First-principles data

When Zr2Pt2Zn in P4/mbm is calculated with r²SCAN, the bulk resistivity times mean free path along the axis where the product is largest is 18.2 ×10⁻¹⁶ Ω m².
We ran r²SCAN on HfTi5Ga6 in Immm and found that its bulk resistivity times mean free path along the axis where the product is largest is 12.8 ×10⁻¹⁶ Ω m².
We ran r²SCAN on SrPdAgSi2 in I-4m2 and found that its bulk resistivity times mean free path along the axis where the product is largest is 15.2 ×10⁻¹⁶ Ω m².
When Sc2MgIr3 in Cmmm is calculated with r²SCAN, the bulk resistivity times mean free path along the axis where the product is largest is 12.5 ×10⁻¹⁶ Ω m².
We ran r²SCAN on WPd2 in Immm and found that its bulk resistivity times mean free path along the axis where the product is largest is 18.6 ×10⁻¹⁶ Ω m².
When Nb4WMn5 in P4/mmm is calculated with r²SCAN, the bulk resistivity times mean free path along the axis where the product is largest is 21.3 ×10⁻¹⁶ Ω m².
When Sc4CoPt3 in I4/mmm is calculated with r²SCAN, the bulk resistivity times mean free path along the axis where the product is largest is 13.0 ×10⁻¹⁶ Ω m² and the current spin polarization is 27 %.
We ran r²SCAN on Pd8InSn2 in C2/m and found that its bulk resistivity times mean free path along the axis where the product is largest is 12.5 ×10⁻¹⁶ Ω m².
We ran r²SCAN on SrPd3B in I4mm and found that its bulk resistivity times mean free path along the axis where the product is largest is 22.2 ×10⁻¹⁶ Ω m².
We ran r²SCAN on CuNi2S4 in Cmmm and found that its bulk resistivity times mean free path along the axis where the product is largest is 77.2 ×10⁻¹⁶ Ω m².
When NbRh2Pd in P4/mmm is calculated with r²SCAN, the bulk resistivity times mean free path along the axis where the product is largest is 10.6 ×10⁻¹⁶ Ω m².
We ran r²SCAN on PtZn2Ga8 in C2/m and found that its bulk resistivity times mean free path along the axis where the product is largest is 20.8 ×10⁻¹⁶ Ω m².
When ScZnSb2 in Cm is calculated with r²SCAN, the bulk resistivity times mean free path along the axis where the product is largest is 30.6 ×10⁻¹⁶ Ω m².
When Sc2IrGe in P21/m is calculated with r²SCAN, the bulk resistivity times mean free path along the axis where the product is largest is 47.0 ×10⁻¹⁶ Ω m².
We ran r²SCAN on Re4Al11 in P-1 and found that its bulk resistivity times mean free path along the axis where the product is largest is 74.8 ×10⁻¹⁶ Ω m².
When VRhPd2 in Pmmn is calculated with r²SCAN, the bulk resistivity times mean free path along the axis where the product is largest is 36.4 ×10⁻¹⁶ Ω m².
We ran r²SCAN on La3NiGa8Al2 in Pmmm and found that its bulk resistivity times mean free path along the axis where the product is largest is 81.0 ×10⁻¹⁶ Ω m².
When Ba8Rh3Ag2 in C2/m is calculated with r²SCAN, the bulk resistivity times mean free path along the axis where the product is largest is 59.3 ×10⁻¹⁶ Ω m² and the current spin polarization is 13 %.
We ran r²SCAN on Mg2Au4GaSn in R-3m and found that its bulk resistivity times mean free path along the axis where the product is largest is 13.9 ×10⁻¹⁶ Ω m².
When BiCrBO5 in C2/c is calculated with r2SCAN+U, the bulk resistivity times mean free path along the axis where the product is largest is 300 ×10⁻¹⁶ Ω m² and the current spin polarization is 100 %.
We ran r²SCAN on Pd6BiSb in P4/mmm and found that its bulk resistivity times mean free path along the axis where the product is largest is 12.7 ×10⁻¹⁶ Ω m².
When PrPd2Si2 in I4/mmm is calculated with r²SCAN, the bulk resistivity times mean free path along the axis where the product is largest is 14.9 ×10⁻¹⁶ Ω m².
We ran r²SCAN on Mg6IrGa2 in P-62m and found that its bulk resistivity times mean free path along the axis where the product is largest is 19.1 ×10⁻¹⁶ Ω m².
When Cr2AlC MAX phase in P63/mmc is calculated with r²SCAN, the bulk resistivity times mean free path along the axis where the product is largest is 54.7 ×10⁻¹⁶ Ω m².
We ran r²SCAN on YRh5In4 in P4/mmm and found that its bulk resistivity times mean free path along the axis where the product is largest is 32.1 ×10⁻¹⁶ Ω m².
We ran r²SCAN on SrCoGa6 in P4/mmm and found that its bulk resistivity times mean free path along the axis where the product is largest is 21.6 ×10⁻¹⁶ Ω m².
We ran r²SCAN on SrAlSn2 in P21/m and found that its bulk resistivity times mean free path along the axis where the product is largest is 153 ×10⁻¹⁶ Ω m².
We ran r²SCAN on ordered LaIn0.25Ga0.75 in R-3m and found that its bulk resistivity times mean free path along the axis where the product is largest is 28.7 ×10⁻¹⁶ Ω m².
We ran r²SCAN on Sc4Ni3C5 in C2/m and found that its bulk resistivity times mean free path along the axis where the product is largest is 44.0 ×10⁻¹⁶ Ω m².
When Ti2Nb3Ge3 in Cmcm is calculated with r²SCAN, the bulk resistivity times mean free path along the axis where the product is largest is 34.6 ×10⁻¹⁶ Ω m².
We ran r²SCAN on Sc4Pt in I4/m and found that its bulk resistivity times mean free path along the axis where the product is largest is 51.4 ×10⁻¹⁶ Ω m².
When Sr3Mg7Zn4 in C2/m is calculated with r²SCAN, the bulk resistivity times mean free path along the axis where the product is largest is 24.6 ×10⁻¹⁶ Ω m².